With r²SCAN, we obtain for a Zn atom (bonded to 4 O; to 5 O without the defect; 2.19 Å from the defect) at an O vacancy holding one H (charge -1; as H on metal; the missing O was bonded to 2 In and 2 Zn; nearest metals Zn at 1.6 Å, Zn at 2.2 Å, In at 2.3 Å, In at 2.6 Å and Zn at 3.1 Å) in a-InGaZnO$_{4}$ (remark: not checked against measurements; a learned potential made the glass; it may ionize in a larger cell; metals trap two of the electrons, and in HSE06 such forms are almost never as stable as charge +1; includes a lasting rearrangement of the glass; without the cell's charged background, about 0.2 eV higher per unit of positive charge; with the core hole its sign may differ) an initial-state Zn 1s core-level shift (CLS) from the mean Zn binding energy in the defect-free film of 0.37 eV and an initial-state Zn 1s core-level binding energy shift relative to the same atom in the defect-free structure of 0.49 eV.